DFT results

- cubic Al (space group Fm-3m, #225), silver impurity atom on the (111) facet, substitutional Ag in the topmost Al layer at the base of a close-packed step (type B, triangular microfacet), Ag–Ag spacing 8.5 Å along the step, unreconstructed vicinal (332) with 13.1 Å terraces: DFT (PBEsol) (remark: converged only to about 0.04 eV) work function change relative to the clean surface -0.02 eV